optB88-vdW predicts that SnSiTe<sub>3</sub> in P-31m (+1.5% biaxial strain in the (0001) plane, other dimensions held) has a density of states within about 0.2 eV of the Fermi energy of 0.466 states/eV per atom.